{"formula": "amorphous In-Ga-Zn oxide (In:Ga:Zn = 2:2:1)", "case": "O atom (bonded to 1 In, 1 Ga and 1 Zn; 2.52 Å from the defect) at interstitial H (charge -1; as H on metal; nearest metals Zn at 1.6 Å, In at 2.3 Å, In at 2.6 Å, Ga at 3.4 Å and In at 3.6 Å)", "xc": "LAK on r²SCAN geometries", "remark": "such values missed their lab check; a learned potential made the glass; usually not the lowest form at this charge", "quadrupole coupling C_Q of ¹⁷O [MHz]": 6.04}
{"formula": "a-In–Ga–Zn–O with cation ratio In:Ga:Zn = 10:1:1", "case": "O atom (bonded to 3 In and 1 Ga; 2.84 Å from the defect) at interstitial H (charge +1; as a hydroxyl; nearest metals In at 2.6 Å, In at 2.6 Å, Ga at 2.7 Å, In at 3.1 Å and Zn at 3.2 Å)", "xc": "r²SCAN", "remark": "such values missed their lab check; a learned potential made the glass", "quadrupole coupling C_Q of ¹⁷O [MHz]": -2.16, "field-gradient asymmetry η": 0.59}
{"formula": "amorphous InGaZnO4", "case": "O atom (bonded to 3 In and 1 Ga; 3.04 Å from the defect) at interstitial H (charge +1; as a hydroxyl; nearest metals Ga at 2.4 Å, In at 2.5 Å, In at 2.7 Å, In at 2.9 Å and In at 3.0 Å)", "xc": "r²SCAN", "remark": "such values missed their lab check; a learned potential made the glass", "quadrupole coupling C_Q of ¹⁷O [MHz]": 3.63, "field-gradient asymmetry η": 0.78}
{"formula": "a-In–Ga–Zn–O with cation ratio In:Ga:Zn = 2:1:1", "case": "O atom (bonded to 1 In, 1 Ga and 2 Zn at 1.87 to 2.17 Å), defect-free quenched configuration #1", "xc": "LAK on r²SCAN geometries", "remark": "such values missed their lab check; a learned potential made the glass", "quadrupole coupling C_Q of ¹⁷O [MHz]": 2.91}
{"formula": "a-In–Ga–Zn–O with cation ratio In:Ga:Zn = 3:1:2", "case": "O atom (bonded to 2 In and 1 Zn at 1.94 to 2.06 Å), defect-free quenched configuration #1", "xc": "r²SCAN with semicore states", "remark": "such values missed their lab check; a learned potential made the glass", "quadrupole coupling C_Q of ¹⁷O [MHz]": 4.72}
{"formula": "amorphous Ga2O3", "case": "O atom (bonded to 3 Ga; 2.94 Å from the defect) at an O vacancy holding one H (charge +1; as H on metal; the missing O was bonded to 3 Ga; nearest metals Ga at 1.8 Å, Ga at 2.0 Å, Ga at 2.3 Å, Ga at 3.1 Å and Ga at 3.2 Å)", "xc": "LAK on r²SCAN geometries", "remark": "such values missed their lab check; a learned potential made the glass", "quadrupole coupling C_Q of ¹⁷O [MHz]": 4.33}
{"formula": "amorphous In2O3", "case": "O atom (bonded to 3 In; to 4 In without the defect; 3.05 Å from the defect) at interstitial H (charge -1; as a hydroxyl; nearest metals In at 2.6 Å, In at 2.7 Å, In at 2.8 Å, In at 2.9 Å and In at 2.9 Å)", "xc": "HSE06 on r²SCAN geometries", "remark": "such values missed their lab check; a learned potential made the glass; it may ionize in a larger cell; metals trap two of the electrons, and in HSE06 such forms are almost never as stable as charge +1; includes a lasting rearrangement of the glass", "quadrupole coupling C_Q of ¹⁷O [MHz]": 4.46}
{"formula": "a-In–Ga–Zn–O with cation ratio In:Ga:Zn = 1:2:1", "case": "O atom (bonded to 1 In, 2 Ga and 1 Zn; to 2 Ga and 1 Zn without the defect; 3.51 Å from the defect) at an O vacancy (charge 0; the missing O was bonded to 3 Ga; nearest metals Ga at 1.6 Å, Ga at 1.8 Å, Ga at 2.4 Å, Zn at 2.7 Å and Ga at 3.5 Å)", "xc": "HSE06 on r²SCAN geometries", "remark": "such values missed their lab check; a learned potential made the glass", "quadrupole coupling C_Q of ¹⁷O [MHz]": 1.42}
{"formula": "a-In–Ga–Zn–O with cation ratio In:Ga:Zn = 3:1:1", "case": "O atom (bonded to 3 In and 1 Zn; 3.38 Å from the defect) at an O vacancy (charge +2; the missing O was bonded to 2 In and 2 Zn; nearest metals In at 2.2 Å, In at 2.3 Å, Zn at 2.4 Å, Zn at 2.8 Å and Zn at 3.0 Å)", "xc": "LAK on r²SCAN geometries", "remark": "such values missed their lab check; a learned potential made the glass", "quadrupole coupling C_Q of ¹⁷O [MHz]": -1.84}
{"formula": "amorphous In-Ga-Zn oxide (In:Ga:Zn = 2:3:1)", "case": "O atom (bonded to 2 In and 1 Ga; 3.78 Å from the defect) at interstitial H (charge +1; as a hydroxyl; nearest metals Ga at 2.4 Å, In at 2.4 Å, Zn at 2.5 Å, Ga at 2.6 Å and Ga at 2.9 Å)", "xc": "LAK on r²SCAN geometries", "remark": "such values missed their lab check; a learned potential made the glass; the sign means little, as η is near 1", "quadrupole coupling C_Q of ¹⁷O [MHz]": 4.14}
{"formula": "amorphous In-Ga-Zn oxide (In:Ga:Zn = 1:1:2)", "case": "O atom (bonded to 2 In and 1 Ga; 2.96 Å from the defect) at an O vacancy (charge 0; the missing O was bonded to 1 In, 1 Ga and 2 Zn; nearest metals Zn at 1.6 Å, Zn at 1.7 Å, In at 2.1 Å, Ga at 2.9 Å and Ga at 3.7 Å)", "xc": "HSE06 on r²SCAN geometries", "remark": "such values missed their lab check; a learned potential made the glass; includes a lasting rearrangement of the glass; the sign means little, as η is near 1", "quadrupole coupling C_Q of ¹⁷O [MHz]": 4.41}
{"formula": "a-In–Ga–Zn–O with cation ratio In:Ga:Zn = 1:3:2", "case": "O atom (bonded to 2 Ga and 1 Zn; 2.95 Å from the defect) at an O vacancy (charge +2; the missing O was bonded to 1 In, 1 Ga and 1 Zn; nearest metals In at 2.2 Å, Ga at 2.5 Å, Zn at 2.7 Å, Zn at 3.0 Å and Ga at 3.8 Å)", "xc": "HSE06 on r²SCAN geometries", "remark": "such values missed their lab check; a learned potential made the glass; includes a lasting rearrangement of the glass", "quadrupole coupling C_Q of ¹⁷O [MHz]": 5.58}
{"formula": "non-crystalline Ga-Zn oxide of metal composition Ga:Zn = 5:1", "case": "O atom (bonded to 2 Ga and 1 Zn; 2.83 Å from the defect) at an O vacancy holding one H (charge +1; as H on metal; the missing O was bonded to 2 Ga and 1 Zn; nearest metals Ga at 1.9 Å, Ga at 2.0 Å, Ga at 3.2 Å, Ga at 3.3 Å and Zn at 3.5 Å)", "xc": "r²SCAN", "remark": "such values missed their lab check; a learned potential made the glass", "quadrupole coupling C_Q of ¹⁷O [MHz]": 6.02, "field-gradient asymmetry η": 0.47}
{"formula": "amorphous In-Ga-Zn oxide (In:Ga:Zn = 5:1:3)", "case": "O atom (bonded to 2 In, 1 Ga and 1 Zn; 3.07 Å from the defect) at an O vacancy holding one H (charge -1; as H on metal; the missing O was bonded to 2 In, 1 Ga and 1 Zn; nearest metals In at 1.8 Å, In at 1.9 Å, In at 2.7 Å, In at 3.3 Å and Ga at 3.6 Å)", "xc": "r²SCAN", "remark": "such values missed their lab check; a learned potential made the glass; it may ionize in a larger cell; metals trap two of the electrons, and in HSE06 such forms are almost never as stable as charge +1", "quadrupole coupling C_Q of ¹⁷O [MHz]": -3.50, "field-gradient asymmetry η": 0.56}
{"formula": "amorphous In-Ga oxide (In:Ga = 1:1)", "case": "O atom (bonded to 3 Ga; 3.03 Å from the defect) at an O vacancy holding one H (charge +1; as H on metal; the missing O was bonded to 1 In and 2 Ga; nearest metals Ga at 1.8 Å, Ga at 2.2 Å, In at 2.5 Å, Ga at 2.8 Å and In at 3.6 Å)", "xc": "LAK on r²SCAN geometries", "remark": "such values missed their lab check; a learned potential made the glass", "quadrupole coupling C_Q of ¹⁷O [MHz]": 3.90}
{"formula": "a-In–Ga–Zn–O with cation ratio In:Ga:Zn = 4:2:3", "case": "O atom (bonded to 2 In and 2 Zn; 3.57 Å from the defect) at an O vacancy holding two H (charge +2; as one H on metal and a hydroxyl; the missing O was bonded to 4 In; nearest metals In at 2.1 Å, In at 2.3 Å, In at 2.6 Å, In at 2.6 Å and In at 3.3 Å)", "xc": "HSE06 on r²SCAN geometries", "remark": "such values missed their lab check; a learned potential made the glass", "quadrupole coupling C_Q of ¹⁷O [MHz]": -4.59}
{"formula": "amorphous In-Ga oxide (In:Ga = 2:1)", "case": "O atom (bonded to 4 In; 3.21 Å from the defect) at an O vacancy (charge 0; the missing O was bonded to 4 In; nearest metals In at 1.9 Å, In at 2.1 Å, In at 2.2 Å, In at 2.6 Å and In at 3.6 Å)", "xc": "r²SCAN", "remark": "such values missed their lab check; a learned potential made the glass; it may ionize in a larger cell; the sign means little, as η is near 1", "quadrupole coupling C_Q of ¹⁷O [MHz]": 1.78, "field-gradient asymmetry η": 0.99}
{"formula": "a-In–Ga–Zn–O with cation ratio In:Ga:Zn = 5:1:6", "case": "O atom (bonded to 3 In; 3.41 Å from the defect) at interstitial H (charge -1; as H on metal; nearest metals In at 2.1 Å, In at 2.2 Å, In at 2.2 Å, In at 2.9 Å and Zn at 2.9 Å)", "xc": "HSE06 on r²SCAN geometries", "remark": "such values missed their lab check; a learned potential made the glass; usually not the lowest form at this charge", "quadrupole coupling C_Q of ¹⁷O [MHz]": 3.40}
{"formula": "non-crystalline Ga-Zn oxide of metal composition Ga:Zn = 2:1", "case": "O atom (bonded to 2 Ga and 1 Zn; to 2 Ga and 2 Zn without the defect; 2.49 Å from the defect) at interstitial H (charge +1; as a hydroxyl; nearest metals Zn at 2.2 Å, Zn at 2.4 Å, Zn at 2.5 Å, Ga at 2.7 Å and Zn at 2.9 Å)", "xc": "r²SCAN", "remark": "such values missed their lab check; a learned potential made the glass", "quadrupole coupling C_Q of ¹⁷O [MHz]": -3.89, "field-gradient asymmetry η": 0.86}